With PBEsol+D3, we obtain for MgO2Sr (P3121, #152) a hole eff. mass (directional harmonic avg.) of 3.304 m_0, a G_Hill of 36.62 GPa, an aggregate Young's modulus Y (VRH) of 97.48 GPa, a C11 of 155.8 GPa and a C12 of 87.03 GPa.

With HSE06, we obtain for In4SnGeS2 (I-4) a hole eff. mass (directional harmonic avg.) of 0.835 m_0 and a mixing energy relative to In2SnS and In2GeS in the I-42d structure of 6.747 meV atom⁻¹.

Calculations on CuI5Na4 (Immm, #71) with r2SCAN (remark: doubtful) yield a hole eff. mass (directional harmonic avg.) of 1.938 m_0.

Calculations on La2MgO6Si (I4/m, #87) with PBEsol yield a hole eff. mass (directional harmonic avg.) of 1.433 m_0.

Calculations on CdH5Rb3 (I4/mcm, #140) with r2SCAN yield a hole eff. mass (directional harmonic avg.) of 1.244 m_0.

Calculations on Rb4AuBr3 (Cmmm) with WC (remark: doubtful) yield a hole eff. mass (directional harmonic avg.) of 3.819 m_0.

With r2SCAN, we obtain for BrHfI5Na2 (I4mm, #107) (remark: doubtful) a hole eff. mass (directional harmonic avg.) of 1.077 m_0.

With rVV10, we obtain for AlNaP2S2Se4 (P1, #1) a hole eff. mass (directional harmonic avg.) of 1.016 m_0, a G_Hill of 14.41 GPa, an aggregate Young's modulus Y (VRH) of 36.73 GPa, a highest zone-center phonon frequency of the computed cell of 494.6 cm-1, a mixing energy relative to NaAlP2Se6 and NaAlP2S6 in the C2 structure of 6.025 meV atom⁻¹ and a VRH Poisson's ratio of 0.274.